Computed values

HSE06 gives CsScSeTe (R3m) a calculated min. direct gap of 2.264 eV.
PBEsol gives orthorhombic BeZnS₂ (Pmn2₁) a static dielectric constant κ of 8.3.